Relaxed structures from a DFT study of these cases:
- an inhibitor layer of pinacolborane (bound by HBpin → BC6H12O2* + ½ H2) on bare Mo(110)
- a full inhibitor layer of pinacolborane (bound by HBpin → BC6H12O2* + ½ H2) on bare Mo(110)

They can include metastable forms and reference structures, such as a clean host or a free molecule. Learned potentials proposed many of the starting structures, and made any amorphous part.

A slab (B3C18H36Mo88O6), relaxed in r2SCAN+rVV10 with the first 44 atoms held:
151
Lattice="12.9631 0 0 -6.1003 11.8623 0 0 0 25" pbc="T T F"
Mo 6.482 0 6
Mo 9.15 0.539 6
Mo 11.819 1.078 6
Mo 1.525 1.618 6
Mo 4.194 2.157 6
Mo 6.863 2.696 6
Mo 9.532 3.235 6
Mo -0.762 3.774 6
Mo 1.906 4.314 6
Mo 4.575 4.853 6
Mo 7.244 5.392 6
Mo -3.05 5.931 6
Mo -0.381 6.47 6
Mo 2.288 7.01 6
Mo 4.957 7.549 6
Mo 7.625 8.088 6
Mo -2.669 8.627 6
Mo 0 9.166 6
Mo 2.669 9.706 6
Mo 5.338 10.245 6
Mo -4.957 10.784 6
Mo -2.288 11.323 6
Mo 0 0 8.223
Mo 2.669 0.539 8.223
Mo 5.338 1.078 8.223
Mo 8.007 1.618 8.223
Mo 10.676 2.157 8.223
Mo 0.381 2.696 8.223
Mo 3.05 3.235 8.223
Mo 5.719 3.774 8.223
Mo 8.388 4.314 8.223
Mo -1.906 4.853 8.223
Mo 0.763 5.392 8.223
Mo 3.431 5.931 8.223
Mo 6.1 6.47 8.223
Mo 8.769 7.01 8.223
Mo -1.525 7.549 8.223
Mo 1.144 8.088 8.223
Mo 3.813 8.627 8.223
Mo 6.482 9.166 8.223
Mo -3.813 9.706 8.223
Mo -1.144 10.245 8.223
Mo 1.525 10.784 8.223
Mo 4.194 11.323 8.223
Mo 4.177 2.188 10.428
Mo -0.751 3.757 10.441
Mo 1.891 4.323 10.442
Mo 7.609 8.105 10.426
Mo 2.68 9.7 10.448
Mo 0.401 11.837 10.434
Mo 9.138 0.54 10.459
Mo 11.813 1.073 10.461
Mo 1.532 1.613 10.465
Mo 6.87 2.706 10.491
Mo 9.523 3.24 10.475
Mo 4.582 4.857 10.478
Mo 7.24 5.392 10.479
Mo 9.911 5.913 10.462
Mo -0.392 6.462 10.458
Mo 2.285 7.014 10.464
Mo 4.963 7.553 10.454
Mo -2.661 8.637 10.467
Mo -0.01 9.167 10.479
Mo 5.328 10.253 10.458
Mo -4.95 10.785 10.458
Mo -2.286 11.331 10.479
Mo 2.677 0.52 12.635
Mo 5.341 1.096 12.6
Mo 8.006 1.63 12.642
Mo 10.667 2.097 12.573
Mo 0.396 2.682 12.577
Mo 3.032 3.22 12.591
Mo -1.861 4.858 12.607
Mo 0.746 5.385 12.58
Mo 3.446 5.975 12.566
Mo 6.104 6.489 12.622
Mo 8.735 7.063 12.596
Mo 1.126 8.042 12.572
Mo 3.83 8.638 12.588
Mo 6.48 9.163 12.582
Mo -3.775 9.719 12.614
Mo 1.544 10.811 12.611
Mo 4.174 11.312 12.606
Mo -6.077 11.855 12.59
Mo 5.746 3.849 12.699
Mo 8.364 4.275 12.706
Mo -1.56 7.53 12.654
Mo -1.157 10.178 12.673
B 6.402 0.387 14.449
B 4.19 1.749 14.414
B -2.927 6.316 14.382
O 4.234 3.219 14.523
O 9.834 4.855 14.478
O 0.197 10.774 14.476
H 1.412 2.748 15.199
H 2.246 4.833 15.337
H 0.46 8.217 15.368
H 2.035 9.041 15.357
H 2.948 11.143 15.379
H 10.074 2.339 15.485
H -1.314 3.151 15.465
H -0.368 5.212 15.497
O 3.662 1.273 15.604
H 3.766 5.717 15.561
O -2.566 6.762 15.639
O 6.839 0.773 15.706
H 8.025 3.554 15.766
H -1.598 9.388 15.776
C 3.936 3.61 15.935
C 9.957 4.435 15.908
C 3.149 4.898 15.947
C 1.074 8.974 15.872
C 0.338 10.291 15.884
C 10.681 3.113 15.969
H 5.825 4.566 16.014
C 1.653 2.437 16.223
H 7.995 5.247 16.29
H 1.217 1.45 16.38
C 3.157 2.351 16.434
C 8.529 4.301 16.386
C -1.079 10.124 16.397
H -1.632 11.064 16.356
C 2.636 11.34 16.409
H 5.877 2.872 16.536
C -0.726 5.481 16.496
C -2.238 5.654 16.517
C 1.125 11.487 16.513
C 5.294 3.794 16.575
H 9.201 0.412 16.726
H -0.264 6.428 16.778
H 1.199 3.145 16.918
H 1.252 8.634 16.896
H 10.837 2.818 17.011
H 2.863 5.147 16.973
H 3.005 10.534 17.045
H -0.41 4.714 17.206
H 8.49 3.968 17.425
H -1.071 9.75 17.423
H 5.198 4.124 17.611
C 3.449 2.002 17.882
C -2.699 6.023 17.915
H 9.212 6.298 17.928
C 0.729 11.773 17.949
H 5.762 0.1 18.038
H 4.511 1.836 18.046
H 2.907 1.092 18.146
H 7.374 0.788 18.302
H -2.117 6.876 18.266
H 3.112 2.804 18.543
H -2.539 5.191 18.606
H 0.99 10.929 18.592
